When Sc2Fe3Al(21-30) surface [P6_3/mmc] is calculated with r2SCAN, the work function φ is 3.6 eV.
Experimentally, IrO2 (P42/mnm) has a density of 11.7 g/cm³ (tetragonal, 298 K) and a cohesive energy of 4.6736 eV per atom (tetragonal, 0 K). We ran r2SCAN on rutile IrO2 and found that its theoretical density is 11.70 g cm⁻³, its cohesive energy is 5.22 eV per atom and its density of states at the Fermi level is 0.469 per eV per atom.
We ran AFQMC on cohesion (against r2SCAN) on Ag2BeSiS4 [I-4] and found that its change in cohesive energy on going from DFT to auxiliary-field QMC is 0.06 eV per atom.
When Zn5TeSe4 [I-4m2] is calculated with HSE06+D3, the HSE06 bulk modulus is 66 GPa, the HSE06 shear modulus G is 28 GPa, the E (HSE06) is 74 GPa, the average sound speed v_avg is 2.541 km s⁻¹ and the modulus of rigidity for the most compliant shear plane and direction is 17.3 GPa.